Calculated properties

crystal & space group & case & method & remark & result & experimental value \\
\hline
SrPbSn$_{2}$Se$_{6}$ & P4/mmm & in the BaPbSn$_{2}$Se$_{6}$ lattice & DFT (r2SCAN) & - & density of states within about 0.2 eV of the Fermi energy 0.399 states/eV per atom & - \\
Cu$_{2}$InGaSe$_{4}$ & I-4 & (100) biaxial strain, ε = -1.5% & DFT (PBE) & - & computed band gap 0.00 eV & - \\
BiSbSeTe$_{2}$ & R3m & - & PET-MAD-S 1.6+D3(BJ) (machine-learned potential) & - & compression modulus 32 GPa & - \\
hexagonal GeSb4Te7 & P-3m1 & - & DFT-LDA & doubtful: it includes the strain energy of another functional's geometry & ΔE$_{f}$ -0.10 eV atom⁻¹ & formation enthalpy = -135.32 kJ/mol (layered tetradymite-like, 298 K, silver-saturated, extrapolated from 455-505 K, EMF of galvanic cells) \\
CdSe & - & sheet & PET-MAD-S 1.6 (machine-learned potential) & without LO-TO splitting & highest optical phonon frequency at Γ 212 1/cm & - \\
B$_{2}$NSb & C2/m & - & DFT (r2SCAN) & doubtful: it includes the strain energy of another functional's geometry & ΔE$_{f}$ 0.12 eV atom⁻¹ & - \\
ZrPtS$_{4}$ & P2/c & under 2 GPa & PBE+D3(BJ) & - & maximum first-shell S–neighbour separation r$_{max}$ 2.572 Å; volume change -4.754 % & - \\
HfMoCo$_{4}$ & F-43m & - & PET-OMat-S (machine-learned potential) & - & frequency of the lowest Γ-point optical mode (negative values denote imaginary frequencies) 29.75 1/cm & - \\
AgCuO & Cmme & under 10 GPa & PET-OMAD-S (machine-learned potential) & without LO-TO splitting & highest optical phonon frequency at Γ 648 1/cm & - \\
GaYN2 & P-4m2 & - & PBE+D3(BJ) & - & computed band gap 0.44 eV & - \\
strontium sulphide (SrS) & Fm-3m & in the SrSe lattice & GW (G0W0 from LDA) & - & computed band gap 4.37 eV & unstrained SrS (rock salt, Fm-3m): band gap = 4.3 eV (indirect) \\
Al2SbAs & P-4m2 & - & PBE+D3(BJ) & - & computed direct band gap 0.833 eV & - \\